DFT results

formula & space group & functional & Vd & spread in the absorption edge across light polarizations [eV] & independent-particle electronic dielectric constant & maximum theoretical power conversion efficiency (PCE) of a solar absorber layer 500 nm thick [%] & absorption coefficient at 589 nm [per μm] \\
\hline
YTlSiO4 & Pnma & r2SCAN with independent particles and HSE06's gap & 20.0 & 0.25 & 4.12 & 0.0 & 0.00 \\
TiHfPb4O8 & P-4b2 & r2SCAN with independent particles and HSE06's gap & 14.4 & 0.12 & 5.10 & 2.1 & 0.00 \\